Q: What does DFT (PBEsol) give for InAlPAs (R3m)?
A: The theoretical smallest direct gap is 0.564 eV.